First-principles data

MgZnIn4N4F4 [F-43m] was studied in DFT-PBEsol (remark: doubtful), where its density of states within about 0.4 eV of the Fermi energy equals 0.199 states/eV per atom.
Within DFT (LDA), Ti8N5 [P-4m2, no. 115] ((100) in-plane biaxial strain of +0.75%) is found to have a density of states within about 0.4 eV of the Fermi energy of 0.571 states/eV per atom.